First-principles data

AgCrTeF2 in P4/mmm / r²SCAN (remark: may be too low, without LO-TO splitting) / highest phonon frequency 510 cm-1
HoP5 in P21/m / r²SCAN / highest polar longitudinal frequency 485 cm-1
Ba3GeS5 in Pnma / r2SCAN+rVV10 / rms displacement along one axis at 0 K (Ba) 0.042 Å / rms displacement along one axis at 0 K (Ge) 0.040 Å / rms displacement along one axis at 0 K (S) 0.058 Å
rock salt dysprosium monoarsenide, holes / HSE / Seebeck coefficient at 300 K (doping 1e+18 per cm³) -6 μV/K / Seebeck coefficient at 300 K (doping 1e+19 per cm³) -6 μV/K / Seebeck coefficient at 300 K (doping 1e+20 per cm³) -5 μV/K / Seebeck coefficient at 300 K (doping 1e+21 per cm³) 14 μV/K
ferroelectric tin hexathiohypodiphosphate / r²SCAN (remark: signs depend on the cell's orientation) / electrons' part of the Pockels coefficient (r21) -0.71 pm/V / electrons' part of the Pockels coefficient (r51) 0.69 pm/V / electrons' part of the Pockels coefficient (r33) 1.85 pm/V / electrons' part of the Pockels coefficient (r42) 0.57 pm/V / electrons' part of the Pockels coefficient (r62) -0.68 pm/V / electrons' part of the Pockels coefficient (r31) -0.47 pm/V
Zr2FePdBi2 in I-42d / r2SCAN + spin-orbit coupling (remark: The undoped crystal's own electrons and holes change the coefficient by 10 μV/K or more up to 10¹⁸ per cm³ at 600 K and up to 10¹⁹ at 900 K, and the second set's often at heavier doping and lower temperature too. Those values, of which some even have their sign reversed, hang on the gap, and on giving electrons and holes the same relaxation time. HSE06 gives these bands a gap of 1.00 eV) / undoped conductivity over relaxation time (600 K) 0.0079 ×10¹⁸ per Ω m s / undoped conductivity over relaxation time (900 K) 0.17 ×10¹⁸ per Ω m s
wurtzite CdTe in P63mc, electrons / HSE06 + spin-orbit coupling / Seebeck coefficient at 600 K (doping 1e+18 per cm³) -294 μV/K / Seebeck coefficient at 600 K (doping 1e+19 per cm³) -125 μV/K
Sm2O2(CN2) in P-3m1 / r²SCAN / rms displacement along one axis at 0 K (Sm) 0.031 Å / rms displacement along one axis at 0 K (C) 0.058 Å / rms displacement along one axis at 0 K (O) 0.053 Å / rms displacement along one axis at 0 K (N) 0.065 Å